{"compound": "pristine α-Al2O3(0001)", "system": "Cl atom (bonded to P; one of 3 alike) of intact adsorbed PCl3, coverage 0.73 per nm²", "method": "r2SCAN+rVV10", "remark": "at best metastable, as a reacted form is lower", "bonded Cl–P distance [Å]": 2.01, "height relative to the topmost heavy atom of the surface before adsorption [Å]": 3.4}